DFT results

the (110) ordered Hf0.5Zr0.5O2 surface in No. 88 (7.1 Å film) was studied in DFT (PBEsol), where its surface energy γ equals 1.16 J/m^2.
CsTlSnCl6 in No. 216 was studied in DFT (LDA), where its mean atomic volume equals 25.4 Å3/atom.